TiNb4 (space group C2/m) (-1.6% uniaxial strain along [100]) was studied in DFT-HSE06, where its DOS within ~0.2 eV of EF equals 1.076 states/eV per atom, its E_strain equals 2.456 meV/atom and its uniaxial stress σ (positive in tension) equals -2.429 GPa.
Ta4Nb7 (space group P-1) (at 12 GPa) was studied in DFT-PBEsol, where its theoretical bandgap equals 0.00 eV.